Computed values

When HfAlB4 in Pmmm is calculated with PET-OMAD-S (machine-learned potential), the average volume per atom is 9.2 Å^3/atom.